| Compound | Symmetry | Functional | Vibrational contribution to the free energy at 50 K [meV atom⁻¹] | Vibrational contribution to the free energy at 100 K [meV atom⁻¹] | Vibrational contribution to the free energy at 200 K [meV atom⁻¹] | Vibrational contribution to the free energy at 298 K [meV atom⁻¹] | Vibrational contribution to the free energy at 600 K [meV atom⁻¹] | Vibrational contribution to the free energy at 1000 K [meV atom⁻¹] |
|---|---|---|---|---|---|---|---|---|
| orthorhombic Hg$_2$CdSeS$_2$ | Cmc2$_1$, #36 | r2SCAN+rVV10 | 23 | 15 | -15 | -56 | -224 | -507 |
| Ca3Ga2N4 | C2/c | r²SCAN | 60 | 59 | 49 | 32 | -57 | -233 |
| Mn2Fe21B6 | Fm-3m | r²SCAN | 52 | 50 | 40 | 20 | -79 | -268 |
| monoclinic BaAg$_2$SiSeS$_3$ | Cm, #8 | r²SCAN | 32 | 25 | 1 | -34 | -182 | -437 |
| Sr3In2Ge3O12 | Ia-3d | r²SCAN | 65 | 64 | 54 | 38 | -51 | -223 |
| ReNCl4 | I4 | r2SCAN+rVV10 | 46 | 42 | 24 | -3 | -128 | -349 |
| TiOBr | Pmmn | r2SCAN+U+rVV10 | 49 | 46 | 32 | 9 | -102 | -306 |
| rhombohedral AlSbO$_3$ | R$\bar{3}$, #148 | r2SCAN+rVV10 | 77 | 76 | 69 | 55 | -20 | -174 |